First-principles data

Calculations on ordered Mg0.5Cd0.25Zn0.25Te (space group Cm) (-1.5% uniaxial deformation along [010]) with TASK yield a calculated smallest direct gap of 2.786 eV.
Calculations on Au2Ca4P4PdPt (space group Imm2) with r2SCAN-L yield an atomic volume of 20.5 Å3/atom.
Calculations on CaBeZn2S4 (space group P3m1) with r2SCAN yield a heat of formation of -1.20 eV atom⁻¹.
Calculations on ordered BeSiP1.5As0.5 (space group C2) with PBEsol yield an atomic volume of 17.0 Å3/atom.
With PET-OMat-S (machine-learned potential), we obtain for ordered PbSe1.25S0.75 (space group Cm) a heat of formation of -0.01 eV atom⁻¹.
Calculations on Mg4SSe2Te (space group R3m) with PBEsol yield a B_0 of 46 GPa.
With MS2, we obtain for ZrHfPt (space group P4/nmm) (on the lattice of ZrTiPt) a calculated E_g of 0.00 eV.
With PBEsol, we obtain for Ti4NiAg (space group P4/mmm) an atomic volume of 15.4 Å3/atom.
With r2SCAN, we obtain for CaV2O6 (calcium metavanadate) (space group C2/m) a longest O bond length in the first coordination shell of 1.985 Å.
Calculations on Al2Ir2MgNiZr3 (space group Amm2) with r2SCAN yield a calculated E_g of 0.00 eV.
Calculations on BaCu2GeSe4 (space group I222) with r2SCAN+rVV10 (remark: doubtful: the gap is so narrow that the bands may be inverted) yield a directionally averaged hole effective mass (harmonic mean) of 0.454 m0.
Calculations on MnPt4Ta2V (space group Cmmm) with HSE06 yield a B_0 of 226 GPa.
Calculations on ScTi5 (space group P-62m) (on the lattice of ScHf5) with PBEsol+DMFT yield a maximum long-time d-shell magnetic moment in the paramagnetic phase of 0.310 μ_B, a largest unscreened (instantaneous) d-shell local moment of 1.740 μ_B and a quasiparticle mass enhancement factor m*/m_b of 1.302.
With PBEsol, we obtain for Al2CO (aluminum monoxycarbide) (space group R-3m) (at p = 6 GPa) an atomic volume of 9.7 Å3/atom.
With rMS-RPBEl, we obtain for LiTaRuSi (space group F-43m) an atomic volume of 13.6 Å3/atom.
With r2SCAN+SOC, we obtain for CaMgAgAuGa (space group C2221) a density of states within about 0.2 eV of the Fermi energy of 0.438 states/eV per atom.
With r2SCAN+SOC, we obtain for Al2Hf6Pt (space group P-62m) (under biaxial strain of -3% in the (11-20) plane) an atomic volume of 19.4 Å3/atom.
With SCAN, we obtain for BaKSb (space group F-43m) a heat of formation of -0.89 eV atom⁻¹.
Calculations on ordered Zn0.25Hg0.75Te0.25Se0.75 (space group Cm) with PBEsol yield a heat of formation of -0.28 eV atom⁻¹.
Calculations on ordered Ga0.5Al0.5P0.25Sb0.75 (space group Fmm2) with PBEsol (remark: doubtful) yield a one-third of the trace of the high-frequency dielectric tensor of 13.77 and a long-wavelength index of refraction (isotropic average) of 3.711.
With r2SCAN, we obtain for Co2PdPt (space group P4/mmm) a magnetic moment of 1.25 Bohr magnetons per atom.
Calculations on C54 titanium digermanide (-0.5% uniaxial deformation along [001]) with PBEsol (remark: without LO-TO splitting) yield a highest optical phonon frequency at Γ of 323 cm-1.
Calculations on AlCo2Ni (space group P4/mmm) with WC yield a magnetic moment of 0.71 Bohr magnetons per atom.
With MACE-MPA-0 (machine-learned potential), we obtain for BaScCu2Si2 (space group P-3m1) an elastic constant C44 of 34.22 GPa, a Poisson's ratio (Voigt–Reuss–Hill average) of 0.232, a longitudinal sound velocity v_l (polycrystalline) of 4.949 km/s, a polycrystalline shear wave velocity of 2.922 km/s and a Debye temperature from elastic constants of 351.7 K.